Simulation summary

La3O8 (space group Cm); r²SCAN (remark: the magnetic order is undecided); total magnetic moment per atom: 0.1 μB per atom
Y8(CN2)3N6 (space group P-31m); HSEsol; total magnetic moment per atom: 0.0 μB per atom